Calculated properties

r²SCAN+rVV10 run on bare Ru(0001), TiCl4 adsorbed on a full inhibitor layer of bis(dimethylamino)dimethylsilane (bound by SiMe2(NMe2)2 → SiC6H17N2* + ½ H2; 1.9 per nm²), 1.57 nm² cell (remark: it binds more strongly between the inhibitors; the adsorbed precursor is ionized, so this holds only at about one per cell) finished: shortest Cl–H distance between the molecule and an inhibitor (Cl in the molecule, H in the inhibitor) = 2.76 Å, height of the precursor Ti atom above the topmost heavy atom of the undisturbed layer = 1.3 Å, Bader net charge of the adsorbate = -0.58 e
r²SCAN+rVV10 run on bare Cu(111), TaCl5 adsorbed on a full inhibitor layer of aniline (bound by aniline → C6H6N* + ½ H2; 5.4 per nm²), 1.48 nm² cell finished: shortest Cl–H distance between the molecule and an inhibitor (Cl in the molecule, H in the inhibitor) = 2.78 Å, height of the precursor Ta atom above the topmost heavy atom of the undisturbed layer = 3.7 Å, Bader net charge of the adsorbate = -0.14 e